Calculated properties

compound & symmetry & system & method & result \\
\hline
AlN & - & native Al interstitial, charge 0, spin 1/2, about Cs symmetry, nucleus: Al with 4 N at 1.87 to 1.91 Å, 2.83 Å from the atom with the most spin & DFT-HSE06 & quadrupole coupling constant C_Q(²⁷Al) -2.33 MHz; quadrupolar asymmetry parameter η_Q 0.06; site spin magnetisation (Voronoi-cell integration) 0.008 electrons; l = 0 projected spin population in the atom's PAW sphere 0.002 electrons; site-projected net spin of p character (PAW sphere) 0.002 electrons; d-projected spin magnetization within the atom's PAW sphere 0.001 electrons \\
theta-Al2O3 & C2/m & vacancy of Al, charge -1, spin 1, on the Al site with 4 O at a mean 1.77 Å, about C2h symmetry, nucleus: Al with 4 O at 1.74 to 1.81 Å, 3.36 Å from the atom with the most spin, mean of 4 alike & DD-PBE0 on HSE06 geometries & quadrupole coupling constant C_Q(²⁷Al) 7.73 MHz; site spin magnetisation (Voronoi-cell integration) 0.000 electrons \\